Simulation summary

PtAg5 (P4/mmm), (110) surface, 4.0 Å film by rev-vdW-DF2 (remark: doubtful) -> density of states within about 0.2 eV of the Fermi level 0.443 states/eV per atom